Simulation summary

AgZr2 [I4/mmm], under 4.5 GPa pressure
functional: GGA-PBE
DOS within ~0.2 eV of EF: 0.685 states/eV per atom
mean magnitude of the group velocity on the Fermi surface: 4.093 10⁵ m/s

ordered Ta0.5Nb0.5As0.5P0.5 [Imm2], -3.6% (010) biaxial strain, out-of-plane dimension fixed
functional: GGA-PBEsol
DOS within ~0.2 eV of EF: 0.138 states/eV per atom
elastic strain energy: 62.15 meV/atom
⟨σ∥⟩ (tension positive): -18.15 GPa

Si4TaV [Amm2]
functional: GGA-PBE
DOS within ~0.2 eV of EF: 0.552 states/eV per atom

Se2TaTe2W [P-6m2]
functional: r²SCAN
DOS within ~0.2 eV of EF: 0.817 states/eV per atom

Al2LiNi [Fm-3m], under 4 GPa pressure
functional: GGA-PBE
DOS within ~0.2 eV of EF: 0.244 states/eV per atom
mean magnitude of the group velocity on the Fermi surface: 9.397 10⁵ m/s

NbO6Pb2Ti [P4/mmm], -1.5% uniaxial strain parallel to [110]
functional: GGA-PBEsol
DOS within ~0.2 eV of EF: 0.239 states/eV per atom
uniaxial normal stress (compression negative): -2.497 GPa

L21 AlRu2Ta, under 10 GPa pressure
functional: MS2
DOS within ~0.2 eV of EF: 0.034 states/eV per atom

AgGeMn [I4/mmm]
functional: GGA-PBEsol
DOS within ~0.2 eV of EF: 0.424 states/eV per atom
spin polarization near EF: -2.24 %
maximum local spin moment: 3.213 μ_B

MnO4V [Cmmm]
functional: LAK
DOS within ~0.2 eV of EF: 0.249 states/eV per atom
spin polarization near EF: 99.98 %
maximum local spin moment: 3.083 μ_B

O6TiY3 [P-62m], (0001) biaxial strain, ε = +1%
functional: r²SCAN+rVV10
DOS within ~0.2 eV of EF: 0.399 states/eV per atom
spin polarization near EF: 77.61 %
maximum local spin moment: 0.675 μ_B

MgLuIn3Tl3 [P-4m2], -0.5% biaxial strain in the (001) plane
functional: GGA-PBE
DOS within ~0.2 eV of EF: 0.493 states/eV per atom
elastic strain energy: 0.227 meV/atom
⟨σ∥⟩ (tension positive): -0.273 GPa

CsCl-type BeCo
functional: r²SCAN
DOS within ~0.2 eV of EF: 0.865 states/eV per atom
mean magnitude of the group velocity on the Fermi surface: 3.744 10⁵ m/s
spin polarization near EF: -63.38 %
maximum local spin moment: 0.478 μ_B

PtSn4 [Ccce]
functional: optB88-vdW
DOS within ~0.2 eV of EF: 0.321 states/eV per atom

vanadium pentoxide [I4/mmm], under 5 GPa pressure
functional: optB88-vdW
DOS within ~0.2 eV of EF: 0.297 states/eV per atom

CuAl [P-6m2], -2.25% uniaxial strain along [0001]
functional: r²SCAN
DOS within ~0.2 eV of EF: 0.221 states/eV per atom
mean magnitude of the group velocity on the Fermi surface: 8.509 10⁵ m/s
elastic strain energy: 5.196 meV/atom
uniaxial normal stress (compression negative): -5.780 GPa

CNNbW [Pmm2], shear strain of +0.75% between the [001] and [010] directions
functional: rev-vdW-DF2
DOS within ~0.2 eV of EF: 0.116 states/eV per atom

CdInSeTe [P4/mmm], +4.5% uniaxial strain parallel to [110]
functional: r²SCAN
DOS within ~0.2 eV of EF: 0.229 states/eV per atom
mean magnitude of the group velocity on the Fermi surface: 10.70 10⁵ m/s

ordered InP0.25As0.25Sb0.5 [R3m], +2% (0001) biaxial strain, out-of-plane dimension fixed
functional: GGA-PBE
remark: doubtful
DOS within ~0.2 eV of EF: 0.056 states/eV per atom

AuCuNi4Sn2 [R-3m]
functional: GGA-PBE
DOS within ~0.2 eV of EF: 0.490 states/eV per atom

B20 NiSi [P213]
functional: vdW-DF-cx
DOS within ~0.2 eV of EF: 0.331 states/eV per atom

Mg5Al3 [C2]
functional: DFT-LDA
DOS within ~0.2 eV of EF: 0.429 states/eV per atom

Ge2MoNbSi2 [F222]
functional: GGA-PBEsol
DOS within ~0.2 eV of EF: 0.456 states/eV per atom

Fe2ReSi [Fm-3m]
functional: GGA-PBEsol
DOS within ~0.2 eV of EF: 0.751 states/eV per atom
mean magnitude of the group velocity on the Fermi surface: 2.870 10⁵ m/s
spin polarization near EF: 65.17 %
G_Hill: 54.10 GPa
Young's modulus (Voigt–Reuss–Hill average): 152.9 GPa
elastic stiffness constant C11: 315.7 GPa

Pt2Se6V, free-standing 2D crystal
functional: GGA-PBEsol
DOS within ~0.2 eV of EF: 0.573 states/eV per atom
spin polarization near EF: 80.08 %
maximum local spin moment: 1.184 μ_B

Ti2SiGe [Pmma], +2% biaxial strain in the (010) plane
functional: SCAN
DOS within ~0.2 eV of EF: 0.440 states/eV per atom
⟨σ∥⟩ (tension positive): 3.010 GPa

N5Nb3Zr2 [R-3m], lattice fixed to that of Ti2Nb3N5
functional: r²SCAN+D3(BJ)-ATM
DOS within ~0.2 eV of EF: 0.373 states/eV per atom

SbGaSe2Te [C2/m], +2% biaxial strain in the (100) plane
functional: DFT-LDA
DOS within ~0.2 eV of EF: 0.286 states/eV per atom

ordered Fe2In0.5Al0.5B2 [Cmmm]
functional: WC
remark: not the ground state
DOS within ~0.2 eV of EF: 0.455 states/eV per atom
spin polarization near EF: -15.17 %
maximum local spin moment: 1.351 μ_B

AgPt3 [Pm-3m], lattice fixed to that of CuPt3
functional: r²SCAN
DOS within ~0.2 eV of EF: 0.794 states/eV per atom

AsGa2InSb2 [P3m1], (11-20) biaxial strain, ε = +1%
functional: GGA-PBE
DOS within ~0.2 eV of EF: 0.071 states/eV per atom

alpha-O4Sr2V, (110) biaxial strain, ε = +0.75%
functional: SCAN
DOS within ~0.2 eV of EF: 0.279 states/eV per atom
spin polarization near EF: 98.20 %
maximum local spin moment: 0.994 μ_B

ordered Ta0.25Nb0.75P [Pmm2], (010) biaxial strain, ε = +2.4%
functional: GGA-PBEsol
remark: doubtful: the k-mesh, or the interpolation on it, may be too coarse
DOS within ~0.2 eV of EF: 0.141 states/eV per atom